Ga–Tc pair (neutral atoms, isolated), lowest electronic state found by scalar-relativistic r2SCAN -> energy gap between the two lowest electronic configurations found at 1.4 Å 0.47 eV, energy gap between the two lowest electronic configurations found at 1.5 Å 0.08 eV, energy gap between the two lowest electronic configurations found at 1.6 Å 0.24 eV, energy gap between the two lowest electronic configurations found at 2 Å 0.88 eV, energy gap between the two lowest electronic configurations found at 2.2 Å 0.47 eV
gas-phase DEA reaction CH2ClBr + e⁻ → CH2Cl + Br⁻ by B2GP-PLYP-D3(BJ)//ωB97X-D3(BJ) (remark: not checked against measurements) -> thermochemical onset at 0 K -0.60 eV
gaseous Ga(iPr), name: isopropylgallium by binary-encounter-Bethe (BEB) theory on Hartree-Fock orbitals with an ωB97M-V threshold (remark: not checked against measurements) -> total electron impact ionisation cross-section at 8 eV 0.202 Å², total electron impact ionisation cross-section at 10 eV 0.842 Å², total electron impact ionisation cross-section at 12 eV 1.39 Å², total electron impact ionisation cross-section at 15 eV 2.65 Å², total electron impact ionisation cross-section at 20 eV 5.25 Å², total electron impact ionisation cross-section at 30 eV 8.77 Å²
amorphous InGaZnO4 with a low mass density of 5.24 g cm⁻³, Zn atom (bonded to 4 O; 3.07 Å from the defect) at an O vacancy (charge +2; the missing O was bonded to 1 In, 1 Ga and 1 Zn; nearest metals In at 1.8 Å, Zn at 2.1 Å, Ga at 2.5 Å, Zn at 2.8 Å and Zn at 3.1 Å) by HSE06 on r2SCAN geometries (remark: such values missed their lab check; a learned potential made the glass; includes a lasting rearrangement of the glass; the sign means little, as η is near 1) -> ⁶⁷Zn NQCC (C_Q) 26.1 MHz
(0001)-oriented wurtzite-phase ZnO, surface-hydroxylated to 5.6 bridging OH groups/nm², Ga atom (in C2H6GaO; bonded to O and C, and to 2 O of the surface) of the adsorbed product of the step O-GaEt2* + H2O → O-GaEt(OH)* + C2H6 (earlier: GaEt3 binds at O-H and loses Et as C2H6), coverage 0.92 per nm² by HSE06 ΔSCF on r2SCAN+rVV10 geometries (remark: its lab check passed, but had no case like this; the slab has an unscreened polarization field; the slab's own field lowers the top's lines by roughly 0.2 eV against the substrate's; its calibration, in a metal, may not carry over; the product may have lower forms) -> Ga 2p3/2 core ionization energy (relative to the vacuum level of the surface with no adsorbate, calibrated using one experimental peak) 1120.22 eV
α-cristobalite SiO2(101) with 4.9 single silanols per nm², band of the skeletal bend at CH bonded to two C and Hf (mixed with the bend of CH bonded to two C and Hf; skeletal bend at Hf bonded to five C, two N and O; the higher in wavenumber of 2 such; 2 modes per cell) at the reacting site after the step O-H* + HfCp(NMe2)3 → O-Hf(C5H5)(NMe2)2* + HNMe2, 1.6 nm² cell by rev-vdW-DF2 (remark: not checked against measurements; the product may have lower forms) -> surface-normal component of the infrared intensity per cell 0.2 km/mol
Si3N4 in P63/m, (10-10) cleavage through a layer of interstitial H, β-Si3N4-type structure, 4.53 H per nm² or 1 per primitive cell of the plane, neutral cell, cut between atomic planes 1.24 Å apart, with Si outermost on both sides, with H on the relaxed surface after cleaving by DFT (r2SCAN) (remark: may depend on the slab's thickness; may be a surface state) -> energy to raise an electron from the highest filled state to the vacuum level at the face with H 3.92 eV
the aqueous cleavage of the Ge-Si bond of GeHF2-SiH3 (a cluster model of SiGe) by F⁻, 3 further explicit waters, etchant at 1 mol/L, associative path by PBE0-D3(BJ)/SMD//B3LYP-D4 (remark: this method missed its lab check) -> G_rel of the 4th TS (2 hydrogen transfers, 25 °C, zero at separated reactants) 128.3 kJ mol⁻¹, ΔG of the product complex vs. separated reactants (25 °C) -9.4 kJ mol⁻¹
aqueous conversion of [Al(C2H3O2)3(H2O)3] (octahedral, singlet, ligand bound by 3 carboxyl O) to [Al(C2H3O2)3(H2O)2] (octahedral, singlet, ligand bound by 4 carboxyl O), balanced by liquid water; ligand, in any protonation state: acetate by ωB97M-V/SMD//B3LYP-D4 with no outer waters (remark: not checked against measurements) -> standard Gibbs free energy change at 25 °C 3.0 kJ mol⁻¹
Si–C bond-breaking reaction between H2O and the organosilicate low-k model compound SiF3-CH3 in the aqueous phase, 3 further explicit waters, in pure water, an alternative to the lowest path found, associative path by LC-ωPBE-D3(BJ)/SMD//B3LYP-D4 (remark: this method missed its lab check) -> activation free energy at 25 °C (largest rise from the reactants or any earlier minimum) 149.8 kJ mol⁻¹
zinc blende Ge0.5Si0.5, Cu interstitial (Cu_i), with the pure elements as reservoirs by rev-vdW-DF2 with HSE06 band edges (remark: a lower state may be missing; not checked against measurements) -> defect formation energy at mid-gap 1.72 eV, energetically most favorable charge state, Fermi level halfway between VBM and CBM 1 e
δ-Ni5Ga3, (110) top surface, current in that plane and perpendicular to [001], single crystal with fully diffuse surfaces, with the a axis shorter than b by r2SCAN + a Boltzmann size-effect model (remark: not checked against measurements; its bulk resistivity comes from a calculation that missed its lab check) -> ρ_film (5 nm, 295 K) 25.5 μΩ·cm, ρ_film (10 nm, 295 K) 19.9 μΩ·cm, ρ_film (20 nm, 295 K) 16.9 μΩ·cm
Si(100)(2×1)-H (one H atop each dimer atom) with 6.8 I per nm² substituted for H, 1.18 nm² cell by r2SCAN+rVV10 (remark: this method missed its lab check on level shifts) -> vacuum potential energy step change from the unmodified surface, relative to the deep-slab potential 0.50 eV
an O vacancy with added N near the interface of amorphous SiO2 on amorphous InGaZnO4 (model 2), 3.2 Å into the amorphous InGaZnO4 from interface 1 by DFT (r2SCAN) (remark: one site in one model; a nearby site is lower; a lower state of another sort isn't counted; a lower structure may be missing; not checked against measurements) -> binding energy of N relative to a free N atom (positive if bound), Fermi level at the VBM of amorphous InGaZnO4 2.13 eV, E_bind of N (isolated-atom reference, positive = stable against loss of the atom), E_F at mid-gap of amorphous InGaZnO4 3.71 eV
gas-phase reaction Al(N(CH3)2)2(dmap) → Al(CH3N(CH2)CH2CH(CH3)O)(N(CH3)2) + HN(CH3)2, dmap: 1-dimethylamino-2-propoxide by r2SCAN+rVV10//PBE0-D3(BJ) (remark: the same calculation in ωB97M-V missed its lab check on main-group barriers; the saddle lies below the separated products) -> single-step activation enthalpy at 298 K 158.6 kJ mol⁻¹
amorphous HfO2 film on amorphous SiO2, O atom (bonded to 4 Hf at 2.15 to 2.33 Å; 2.2 Å into the amorphous HfO2 from the interface) in a stack by hybrid DFT (HSE06) (remark: one small model of the interface) -> IAO atomic charge of oxygen in the electronic ground state -0.82 e